{"formula": "SiH2OC(CF3)(CHC(CF3)(O))(ads) on Ru(0001)", "xc": "RPBE//rev-vdW-DF2", "remark": "the same calculation in rev-vdW-DF2 missed its lab check", "formation energy relative to H2O(g), CH4(g), SiH4(g), HF(g) and H2(g) [eV]": 9.80}